[HISS] MgWPt₂ intermetallic (P4/mmm): DOS within ~0.2 eV of E_F = 0.406 states/eV per atom
[DFT-LDA] TaZn₃ intermetallic (P4/mmm): DOS within ~0.2 eV of E_F = 0.245 states/eV per atom
[rVV10] NbPt2Se3Te3 (P3m1): DOS within ~0.2 eV of E_F = 0.450 states/eV per atom, Voigt–Reuss–Hill shear modulus = 24.88 GPa, E_VRH = 63.01 GPa, C11 = 123.0 GPa, C12 = 38.39 GPa, C13 = 27.99 GPa
[HSE06 hybrid DFT] Ta2Nb2CN (P3m1), -1% biaxial strain in the (0001) plane: DOS within ~0.2 eV of E_F = 0.317 states/eV per atom, E_strain = 4.497 meV atom⁻¹, avg. in-plane stress (+ = tension) = -5.502 GPa
[r²SCAN+D3(BJ)+SOC] Ta₃Ru intermetallic (Immm): DOS within ~0.2 eV of E_F = 0.481 states/eV per atom, average v_F = 5.188 10⁵ m/s
[HSEsol] TiTaMoRh intermetallic (F4̄3m) (remark: doubtful): DOS within ~0.2 eV of E_F = 0.305 states/eV per atom
[HSE06 hybrid DFT] SrNiAuZn2 (Cmcm) (remark: doubtful): DOS within ~0.2 eV of E_F = 0.415 states/eV per atom
[MS1] mercury molybdenum nitride (HgMoN₂) (P6₃mc): DOS within ~0.2 eV of E_F = 0.201 states/eV per atom
[HSEsol] infinite-layer SrCuO₂ (P4/mmm), +0.75% [100] uniaxial strain: DOS within ~0.2 eV of E_F = 0.137 states/eV per atom, E_strain = 0.436 meV atom⁻¹, uniaxial stress σ (positive in tension) = 1.450 GPa
[optB88-vdW] lanthanum oxide (LaO₂) (Fm3̄m): DOS within ~0.2 eV of E_F = 1.961 states/eV per atom, average v_F = 1.590 10⁵ m/s, ΔE relative to Immm = 180.5 meV atom⁻¹
[HSE12] BaSrCa₂Zn intermetallic (P4/mmm): DOS within ~0.2 eV of E_F = 1.012 states/eV per atom
[optB88-vdW] MgZr2Rh (P4mm), +1.5% uniaxial strain along [110]: DOS within ~0.2 eV of E_F = 0.514 states/eV per atom, average v_F = 3.964 10⁵ m/s, E_strain = 1.520 meV atom⁻¹, uniaxial stress σ (positive in tension) = 1.786 GPa